## rhombohedral RbNa$_{2}$Au$_{3}$BiAs (space group R3m, rhombohedral)
PBEsol results
formation energy from the elements: -0.4 eV atom⁻¹

## rhombohedral HgIn$_{4}$Sb$_{4}$Se (space group R3m, rhombohedral)
PET-OMat-S (machine-learned potential) results
formation energy from the elements: -0.1 eV atom⁻¹

## triclinic C$_{10}$H$_{5}$ClF$_{2}$P$_{2}$OS (space group P$\bar{1}$, triclinic)
PBEsol+D3 results
remark: doubtful: it includes the strain energy of another functional's geometry
formation energy from the elements: -0.2 eV atom⁻¹

## tetragonal RuNi$_{2}$Pt$_{2}$Pd (space group I$\bar{4}$m2, tetragonal)
PET-OMat-S (machine-learned potential) results
formation energy from the elements: 0.0 eV atom⁻¹

## orthorhombic La$_{2}$Pt$_{3}$Zn$_{3}$ (space group Amm2, orthorhombic)
MACE-MPA-0 (machine-learned potential) results
formation energy from the elements: -0.7 eV atom⁻¹

## monoclinic Ca$_{3}$Ag$_{4}$In$_{2}$ (space group C2/m, monoclinic)
r²SCAN results
formation energy from the elements: -0.4 eV atom⁻¹

## rhombohedral Mg$_{2}$Sc$_{2}$Pt$_{3}$ (space group R$\bar{3}$m, rhombohedral)
SCAN+rVV10 results
formation energy from the elements: -1.2 eV atom⁻¹

## W3NbSe8 (space group P-6m2)
r²SCAN+D3(BJ) results
formation energy from the elements: -0.7 eV atom⁻¹

## orthorhombic BaLaNS (space group Pca2$_{1}$, orthorhombic)
PBEsol results
formation energy from the elements: -1.7 eV atom⁻¹

## monoclinic B$_{4}$PAsBiSb (space group Pm, monoclinic)
PBEsol results
formation energy from the elements: 0.3 eV atom⁻¹

## rhombohedral GeBiTe$_{3}$ (space group R$\bar{3}$, rhombohedral)
r²SCAN+D3(BJ) results
formation energy from the elements: -0.2 eV atom⁻¹

## ReHf2S5Te (space group Cm)
MACE-MPA-0 (machine-learned potential) results
remark: doubtful: it includes the strain energy of another functional's geometry
formation energy from the elements: -1.0 eV atom⁻¹